DFT results

CuLuS$_{2}$ (space group P3m1, no. 156) | hybrid DFT (HSE06) | calculated lowest direct band-gap energy E$_{dir}$ 3.175 eV
ScAlN2 (space group P-4m2) | DFT-PBE (remark: without LO-TO splitting) | highest optical phonon frequency at Γ 643 cm-1
gallium nitride, under an applied pressure of 8 GPa | PBE0@PBE | calculated lowest direct band-gap energy E$_{dir}$ 4.187 eV; vs measured: GaN (2H, P63mc) at ambient pressure: band gap 3.39 eV (direct)
ordered In$_{0.5}$Sc$_{0.5}$N (space group P-4m2, no. 115), constrained to the InGaN$_{2}$ lattice | hybrid DFT (HSE06) | calculated lowest direct band-gap energy E$_{dir}$ 3.511 eV